Task: estimate the r2SCAN result for Y$_6$Pd$_5$Sn (Cmmm).
Answer: reflectivity (450 nm) 30 %, reflectivity (550 nm) 42 %, reflectivity (633 nm) 48 % and reflectivity (650 nm) 50 %

Q: What does r2SCAN+rVV10 give for La$_5$HgTe$_4$ (I4/m)?
A: The PDOS(E$_F$) of lanthanum 5d orbitals per eV per atom of La is 0.67, the PDOS(E$_F$) of lanthanum 4f orbitals per eV per atom of La is 0.13, the PDOS(E$_F$) of mercury 5d orbitals per eV per atom of Hg is 0.021, the PDOS(E$_F$) of tellurium 5s orbitals per eV per atom of Te is 0.006 and the PDOS(E$_F$) of tellurium 5p orbitals per eV per atom of Te is 0.072.

Q: What does r2SCAN+rVV10 give for C$_{12}$H$_8$O$_{10}$P$_2$W$_2$ (P$\bar{1}$)?
A: The mean atoms-in-molecules (AIM) basin volume for W is 13.6 Å3, the mean atoms-in-molecules (AIM) basin volume for H is 7.2 Å3, the mean atoms-in-molecules (AIM) basin volume for C is 11.4 Å3, the mean atoms-in-molecules (AIM) basin volume for P is 14.5 Å3 and the mean atoms-in-molecules (AIM) basin volume for O is 19.4 Å3.

Task: estimate the r2SCAN result for MgAg$_5$Au$_4$ (P$\bar{1}$).
Answer: D(E$_F$) with spin-orbit interaction 0.27 per eV per atom

Task: estimate the r2SCAN result for Pd$_8$Ga$_2$S (C2/m).
Answer: density of states at the Fermi energy 0.39 per eV per atom

Task: estimate the r2SCAN result for ordered Fe$_3$Ge$_{0.5}$Si$_{0.5}$ (P4/mmm).
Answer: cell volume per atom 11.6 Å^3/atom

Task: estimate the r2SCAN result for Rb$_3$Na$_2$NpF$_9$ (P$\bar{3}$m1).
Answer: cell volume per atom 17.9 Å^3/atom

Q: What does r2SCAN+rVV10 give for Sr$_2$CaAl$_2$Sb$_4$ (C2/m)?
A: The rigidity modulus is 20.9 GPa, the modulus of elasticity is 53.2 GPa, the Poisson ratio (ν) is 0.27, the ρ is 4.63 g cm⁻³, the bulk modulus is 38.9 GPa and the universal anisotropy factor A$_U$ is 0.25.

Q: What does r2SCAN+rVV10 give for Ba$_2$PtP$_2$ (C2/m)?
A: The worst-axis resistivity scaling figure of merit ρ$_0$ × λ is 198 ×10⁻¹⁶ Ω m².

Task: estimate the r2SCAN+rVV10 shifted to the HSE06 gap result for LiTlTcBr$_6$ (P$\bar{3}$1c).
Answer: n$_∞$ 2.23, ε$_∞$ 4.98, optical constant n at 589 nm 2.62, zero-frequency electronic birefringence Δn(0) 0.045, 589 nm birefringence 0.137 and photon energy at which the direct absorption coefficient reaches 1 μm⁻¹ 2.21 eV

Task: estimate the r2SCAN+rVV10 result for C$_8$H$_6$F$_3$NO (P$\bar{1}$).
Answer: n(N 2p) per atom summed over filled states 4.1, band center ε_2p − E$_{VBM}$ of occupied N states -4.75 eV, n(F 2p) per atom summed over filled states 5.2 and band center ε_2p − E$_{VBM}$ of occupied F states -5.40 eV

Q: What does r2SCAN give for ZrFe$_5$B$_2$ (Immm)?
A: The mean atoms-in-molecules (AIM) basin volume for Zr is 13.2 Å3, the mean atoms-in-molecules (AIM) basin volume for Fe is 11.2 Å3 and the mean atoms-in-molecules (AIM) basin volume for B is 10.0 Å3.

Q: What does r2SCAN give for CuAu$_4$Ga$_2$ (R$\bar{3}$m)?
A: The Re ε$_r$ at 633 nm wavelength is -15 and the imaginary part of the dielectric constant at a wavelength of 633 nm is 5.9.

Task: estimate the r2SCAN result for La$_2$Ni$_4$PtGe$_3$ (P$\bar{4}$m2).
Answer: bare Drude plasma energy 4.06 eV, smallest principal Drude plasma energy ħω_p 2.22 eV, energy of the lowest-lying plasmon 14.42 eV, localized surface plasmon resonance quality factor −ε$_1$/ε$_2$ at 633 nm 0.30, total solar absorptance of an opaque surface 42 % and daylight transmission at 10 nm thickness 32 %

Task: estimate the HSE06 result for CaV2O5 (Cmcm).
Answer: largest sphere-integrated V moment magnitude 0.71 μB

Q: What does r2SCAN give for Li2MgNpS4 (P2/m)?
A: The effective mass of electrons along the crystallographic b axis is 3.3 mₑ.

Task: estimate the r2SCAN result for Ba3Ag8Zn3 (Immm).
Answer: ⟨q$_{Bader}$⟩(Ba) 1.24 e, ⟨q$_{Bader}$⟩(Ag) -0.47 e and ⟨q$_{Bader}$⟩(Zn) 0.00 e

Q: What does r2SCAN give for Sc$_5$Pd$_4$In (P4/mmm)?
A: The n(In 5p) per atom summed over filled states is 2.5 and the band center ε_5p − E$_F$ of occupied In states is -2.56 eV.

Q: What does r2SCAN+rVV10 give for CsHgSbCl$_6$ (P312)?
A: The cell volume per atom is 35.0 Å^3/atom.

Q: What does r2SCAN shifted to the HSE06 gap give for Li4Sc3NpSe8 (R-3m)?
A: The n$_∞$ is 2.65, the ε$_∞$ is 7.02, the optical constant n at 589 nm is 3.03, the zero-frequency electronic birefringence Δn(0) is 0.336, the 589 nm birefringence is 0.664 and the photon energy at which the direct absorption coefficient reaches 1 μm⁻¹ is 1.57 eV.

Task: estimate the r2SCAN result for AgRhS$_2$ (R3m).
Answer: E(VB) − E(VB−1) 0.25 eV

Task: estimate the r2SCAN result for Mg2Rh5ZnP2 (P4/mbm).
Answer: reflectivity (450 nm) 48 %, reflectivity (550 nm) 52 %, reflectivity (633 nm) 55 % and reflectivity (650 nm) 55 %

Q: What does r2SCAN give for LaCuZnSi$_2$ (I$\bar{4}$m2)?
A: The EFG tensor eigenvalue V$_{zz}$ for La is 4.26 ×10²¹ V/m², the (V$_{xx}$ − V$_{yy}$)/V$_{zz}$ at the La site is 0.00, the unsigned quadrupole coupling constant (QCC) of La is 21.2 MHz, the position of the highest-frequency peak in the lanthanum NQR spectrum is 4.54 MHz, the EFG tensor eigenvalue V$_{zz}$ for Cu is -1.96 ×10²¹ V/m² and the (V$_{xx}$ − V$_{yy}$)/V$_{zz}$ at the Cu site is 0.00.

Task: estimate the r2SCAN+rVV10 result for C$_{13}$H$_{16}$N$_2$O$_3$Pd (P$\bar{1}$).
Answer: ⟨q$_{Bader}$⟩(N) -1.36 e, ⟨q$_{Bader}$⟩(H) 0.09 e, ⟨q$_{Bader}$⟩(Pd) 0.75 e, ⟨q$_{Bader}$⟩(C) 0.32 e and ⟨q$_{Bader}$⟩(O) -1.21 e

Task: estimate the r2SCAN+rVV10 result for SnSbTeSe$_2$ (P2$_1$/m).
Answer: calculated band-gap energy 0.00 eV

Q: What does r2SCAN+rVV10 give for FrGdZnPo$_3$ (Cmcm)?
A: The n(Po 6p) per atom summed over filled states is 4.8 and the band center ε_6p − E$_{VBM}$ of occupied Po states is -1.90 eV.

Task: estimate the r2SCAN+rVV10 shifted to the HSE06 gap result for Li3CeSc2Te6 (C2/m).
Answer: calculated absorption threshold measured from the band-gap energy 1.18 eV, photon energy at which the direct absorption coefficient reaches 10 μm⁻¹ 2.86 eV, absorption coefficient at 589 nm from direct transitions 0.28 per μm and ideal PCE at 0.5 μm absorber thickness (direct transitions only) 11.6 %

Task: estimate the r2SCAN result for monazite-type SrSeO$_4$.
Answer: E(VB) − E(VB−1) 0.00 eV

Task: estimate the r2SCAN result for MgMnPd$_2$ (P4/mmm).
Answer: largest on-site spin moment (sphere-integrated) 4.20 μB

Q: What does r2SCAN+rVV10 shifted to the HSE06 gap give for Rb$_2$AsCl$_3$F$_2$ (P$\bar{1}$)?
A: The photon energy at which the direct absorption coefficient reaches 1 μm⁻¹ is 4.51 eV, the calculated absorption threshold measured from the band-gap energy is 0.19 eV, the photon energy at which the direct absorption coefficient reaches 10 μm⁻¹ is 4.52 eV, the absorption coefficient at 589 nm from direct transitions is 0.00 per μm and the ideal PCE at 0.5 μm absorber thickness (direct transitions only) is 0.0 %.

Task: estimate the r2SCAN result for LaRhIrO$_6$ (P$\bar{3}$1c).
Answer: formation energy per atom -1.68 eV per atom

Q: What does r2SCAN+rVV10 give for BiNiIn$_2$S$_6$ (P2$_1$/m)?
A: The unsigned quadrupole coupling constant (QCC) of Ni is 33.0 MHz and the position of the highest-frequency peak in the nickel NQR spectrum is 18.3 MHz.